First-principles data

compound; symmetry; system; functional; remark; result
Ga2BaO4; C2, #5; -; hybrid DFT (HSE06); -; bulk modulus K 74 GPa
Al4GdY; F-43m, #216; -; SOGGA; -; "electronic density of states near the Fermi level (within about 0.2 eV) 0.573 states/eV per atom; spin polarisation near the Fermi level -21.81 %; maximum spin magnetic moment on a single atom 6.923 μB"
Cd5HgSe4Te2; P3m1; -; DFT (r2SCAN); -; "a-axis lattice constant 4.444 Å; unit-cell edge length c 21.77 Å; calculated density 5.948 g/cm³; avg. NN distance r_NN 2.687 Å"
wurtzite-derived ZnSiN2; -; -1% biaxial strain in the (001) plane; r2SCAN+D3(BJ); without LO-TO splitting; highest Γ-point phonon frequency 966 cm-1
Ge2C3; C2/m, #12; -; DFT (r2SCAN); -; highest phonon frequency at q = 0 for the cell used in the calculation 929.2 cm-1
Hf2TiGeC4; P3m1; -; MACE-MPA-0+D3(BJ) (machine-learned potential); doubtful: it relaxed to a cell whose proportions differ from the given one's by over 8%; atomic volume 13.7 Å³ per atom
Zr2O; P-3m1; -; DFT-LDA; -; "electronic density of states near the Fermi level (within about 0.2 eV) 0.330 states/eV per atom; Fermi-surface average of v_F 4.684 10⁵ m/s"
BiSbTe2Br2; Pm; on the lattice of BiSbTe2I2; optB88-vdW; -; calculated E_gap 1.05 eV
InCu2; Cmcm, #63; at 2 GPa; DFT (r2SCAN); -; atomic volume 14.7 Å³ per atom
SnAu7; Fm-3m, #225; -; LAK; -; atomic volume 19.9 Å³ per atom
Pt6Mg2C; Fm-3m, #225; -; PET-MAD-S 1.6 (machine-learned potential); -; "Voigt–Reuss–Hill shear modulus 53.40 GPa; isotropic Young's modulus in the Voigt–Reuss–Hill (VRH) scheme 144.5 GPa; elastic constant C11 241.5 GPa; elastic constant C12 125.3 GPa; elastic constant C44 50.48 GPa; Voigt-Reuss-Hill Poisson ratio ν_VRH 0.353"
normal spinel Al2MgO4; -; -4.5% uniaxial strain along [111], other dimensions held; HSEsol; -; calculated E_gap 7.29 eV
Cd2YSbO6; R3; -; DFT (PBEsol); -; "elastic constant C13 108.0 GPa; elastic constant C33 184.9 GPa; elastic constant C44 70.38 GPa; Voigt-Reuss-Hill Poisson ratio ν_VRH 0.315; polycrystalline P-wave velocity 5.987 km/s; speed of sound (shear waves, polycrystal) 3.109 km/s"
CuAuSi; F-43m, #216; -; DFT (PBEsol); -; "lowest zone-center optical phonon frequency (negative if imaginary) 131.0 cm-1; total EPC strength λ 0.466; electron mean free path λ (300 K) 10.07 nm"
InRu2Al3; P4/mmm; -; DFT (r2SCAN); -; electronic density of states near the Fermi level (within about 0.2 eV) 0.241 states/eV per atom
IrTi3Hf2; R-3m, #166; -; HISS; -; calculated E_gap 0.00 eV
Ba2GaTaO6; P4/mmm; -; DFT (r2SCAN); without LO-TO splitting; highest Γ-point phonon frequency 712 cm-1
PbLu2I2; R-3m, #166; -; r2SCAN+D3(BJ); -; "a-axis lattice constant 4.315 Å; unit-cell edge length c 31.47 Å; calculated density 7.962 g/cm³; avg. NN distance r_NN 3.040 Å; minimum first-shell coordination distance d_min of Pb 2.981 Å; maximum first-shell bond length around lead 2.981 Å"
Ru2Ti; Cmmm, #65; -; WC; -; calculated E_gap 0.00 eV
AuSn2I7; P-1, #2; -; SG4; doubtful; effective mass of electrons 0.38 mₑ
CuPt; Cmcm, #63; -; DFT (PBEsol); -; ρ(300 K) 10.1 μΩ cm
Ga2AgLiS4; I-42m, #121; +1.2% biaxial strain in the (001) plane; hybrid DFT (HSE06); -; out-of-plane strain ε_⊥ for the (001) orientation -1.270 %
Ti3C; Immm, #71; -; HSEsol; -; atomic volume 14.1 Å³ per atom
AlRu6Si; P4/mmm, #123; -; r2SCAN+rVV10; -; formation energy per atom 0.04 eV/atom